First-principles data

| Compound | Symmetry | System | Functional | Remark | Result |
|---|---|---|---|---|---|
| Si | - | tin-vacancy complex, global-minimum configuration found for each charge state | DD-r2SCAN | the spin is unsure | relaxation volume in charge state 0 -10.4 Å³; formation energy sensitivity to equibiaxial tensile strain in the (001) plane for the defect with charge 0, ∂E_form/∂ε 81 meV/%; minimum ∂E_form/∂ε over orientations, uniaxial tension along [110] with lateral relaxation, charge state 0 -26 meV/%; strain derivative of the defect formation energy for uniaxial stress along [110] (tensile strain positive), charge state 0, maximum over defect orientations 102 meV/% |
| GaN (gallium nitride) | - | defect pair of interstitial fluorine and an oxygen substitutional on nitrogen, global-minimum configuration found for each charge state | DD-r2SCAN | not checked against measurements | relaxation volume in charge state 0 8.4 Å³; formation energy sensitivity to equibiaxial tensile strain in the (001) plane for the defect with charge 0, ∂E_form/∂ε -88 meV/%; strain coefficient of the formation energy for uniaxial stress along [100], tension positive, charge state q = 0 -30 meV/% |
| 4H-SiC | P6₃mc | defect pair of interstitial oxygen and a boron substitutional on carbon, global-minimum configuration found for each charge state | HSE06 | not checked against measurements | Ω_rel for q = +1 with EF at the valence-band maximum 12.2 Å³; relaxation volume in charge state +1 with the Fermi level at the conduction band minimum 12.5 Å³; rate of change of the formation energy with equibiaxial tensile strain in (001), charge +1, Fermi level at the top of the valence band -414 meV/%; lowest slope of formation energy vs. tensile strain among defect orientations, uniaxial stress along [100], charge +1, Fermi level at the valence band maximum -184 meV/%; maximum strain derivative of the defect formation energy over orientations, uniaxial tension along [100], charge state +1, Fermi level at the VBM -122 meV/% |
| beta-Si₃N₄ | P6₃/m | arsenic substitutional on silicon, global-minimum configuration found for each charge state | HSE06 | not checked against measurements | Ω_rel for q = +1 with EF at the valence-band maximum 2.4 Å³; relaxation volume in charge state +1 with the Fermi level at the conduction band minimum 4.6 Å³; rate of change of the formation energy with equibiaxial tensile strain in (001), charge +1, Fermi level at the top of the valence band -73 meV/%; lowest slope of formation energy vs. tensile strain among defect orientations, uniaxial stress along [100], charge +1, Fermi level at the valence band maximum -25 meV/%; maximum strain derivative of the defect formation energy over orientations, uniaxial tension along [100], charge state +1, Fermi level at the VBM -15 meV/% |
| C | Fd3̄m | aluminum on a lattice site, global-minimum configuration found for each charge state | r²SCAN | - | Ω_rel for q = -1 with EF at the valence-band maximum 10.3 Å³; relaxation volume in charge state -1 with the Fermi level at the conduction band minimum 9.5 Å³; rate of change of the formation energy with equibiaxial tensile strain in (001), charge -1, Fermi level at the top of the valence band -518 meV/%; rate of change of formation energy with axial tensile strain, stress applied along [110] only, charge -1, electron chemical potential at the valence band maximum -256 meV/% |
| monoclinic HfO₂ | P2₁/c | defect pair of interstitial hydrogen and a carbon substitutional on oxygen, global-minimum configuration found for each charge state | r²SCAN | not checked against measurements | Ω_rel for q = -1 with EF at the valence-band maximum 7.3 Å³; relaxation volume in charge state -1 with the Fermi level at the conduction band minimum 6.4 Å³; rate of change of the formation energy with equibiaxial tensile strain in (001), charge -1, Fermi level at the top of the valence band -93 meV/%; rate of change of formation energy with axial tensile strain, stress applied along [100] only, charge -1, electron chemical potential at the valence band maximum -58 meV/% |
| AlN (aluminum nitride) | - | defect pair of an aluminum vacancy defect and a lanthanum substitutional on aluminum, in the energetically most favorable arrangement on its migration route | r²SCAN | not checked against measurements | Ω_rel for q = -3 with EF at the valence-band maximum 19.9 Å³; relaxation volume in charge state -3 with the Fermi level at the conduction band minimum -0.4 Å³ |
| alpha-Al₂O₃ | - | defect pair of a nitrogen substitutional on oxygen and a fluorine substitutional on oxygen, global-minimum configuration found for each charge state | DD-r2SCAN | the pair may not be bound; not checked against measurements | Ω_rel for q = +2 with EF at the valence-band maximum 5.8 Å³; relaxation volume in charge state +2 with the Fermi level at the conduction band minimum 21.9 Å³; rate of change of the formation energy with equibiaxial tensile strain in (001), charge +2, Fermi level at the top of the valence band -36 meV/%; lowest slope of formation energy vs. tensile strain among defect orientations, uniaxial stress along [100], charge +2, Fermi level at the valence band maximum -23 meV/%; maximum strain derivative of the defect formation energy over orientations, uniaxial tension along [100], charge state +2, Fermi level at the VBM 6 meV/% |
| B2 NiAl | - | lithium substitutional on nickel | RPBE | not checked against measurements | V_rel 2.7 Å³; strain derivative of the formation energy under tensile biaxial strain in the (001) plane -17 meV/%; dE_f/dε (uniaxial stress ∥ [100], tensile ε > 0) -5 meV/% |
| α-quartz SiO₂ | P3₂21 | defect pair of a native oxygen interstitial and interstitial hydrogen, global-minimum configuration found for each charge state | HSEsol | not checked against measurements | Ω_rel for q = -1 with EF at the valence-band maximum 22.5 Å³; relaxation volume in charge state -1 with the Fermi level at the conduction band minimum 5.9 Å³; rate of change of the formation energy with equibiaxial tensile strain in (001), charge -1, Fermi level at the top of the valence band -75 meV/%; lowest slope of formation energy vs. tensile strain among defect orientations, uniaxial stress along [100], charge -1, Fermi level at the valence band maximum -47 meV/%; maximum strain derivative of the defect formation energy over orientations, uniaxial tension along [100], charge state -1, Fermi level at the VBM -6 meV/% |